Computed values

rev-vdW-DF2//r2SCAN+rVV10 gives the reaction O-SiMe2Cl* + O3 → O-SiMeCl(OOOMe)* (oxidant's insertion; following O-H* + SiMe2Cl2 → O-SiMe2Cl* + HCl; the grafted Si is bonded to one O of the surface) on OH-terminated α-cristobalite SiO2(101), 4.9 single SiOH/nm² (1.63 nm² supercell) (remark: not checked against measurements) an adsorption energy before reaction (negative if bound) of -0.07 eV, a reaction energy (from the separated reactants to the product) of -2.55 eV and a reaction energy (from the separated reactants to the product, at the best site found) of -2.62 eV.